DFT results

At the r2SCAN and r2SCAN+rVV10 level, triclinic ZnC₆H₂O₄N₂·2H₂O in P1̄ shows a static dielectric constant of 4.8.